According to r2SCAN and r2SCAN+rVV10, Tl3SbS3 in #160 has an ω_LO,max of 332 cm⁻¹.
At the r²SCAN level, GdY3O6 in C2 shows a total magnetic moment per atom of 0.00 μB per atom.
At the r²SCAN level, CoAl3 in #62 shows an rms atomic displacement of cobalt per Cartesian direction at 298 K of 0.068 angstrom and an rms atomic displacement of aluminum per Cartesian direction at 298 K of 0.084 angstrom.
At the HSE level, Mn(AsF6)2 (manganese(II) hexafluoroarsenate) in #122 shows a high-frequency dielectric constant ε_∞ of 1.91, a real part of the refractive index of 1.38, a birefringence of 0.016, a below-gap reflectance of 0.026 and an electronic contribution to the polarizability of 11.9 Å³ per formula unit.
According to r2SCAN with spin–orbit coupling, SrInAsO in P63mc has a σ_aa/τ at zero doping and T = 900 K of 0.0016 ×10¹⁸ per Ω m s and a σ_c/τ (undoped, 900 K) of 0.00045 ×10¹⁸ per Ω m s.
According to r2SCAN+rVV10, Na2ZnSn2S6 in Fdd2 has an average on-site IFC (Na) of 29 N/m, an average on-site IFC (Zn) of 110 N/m, an average on-site IFC (Sn) of 243 N/m and an average on-site IFC (S) of 126 N/m.
At the HSE06 with spin–orbit coupling level, ordered CdSe0.2S0.8 in #160 shows a S (undoped, τ ∝ 1/DOS, 900 K) of -898 μV K⁻¹.
According to HSE06 with spin–orbit coupling, rhombohedral germanium monotelluride has an intrinsic carrier concentration at 300 K of 1.2e+14 cm⁻³, an intrinsic carrier concentration at 600 K of 1.3e+17 cm⁻³ and an intrinsic carrier concentration at 900 K of 1.9e+18 cm⁻³.